AuCuIn intermetallic [I4/mmm] was studied in HSE06, where its computed E_gap equals 0.00 eV.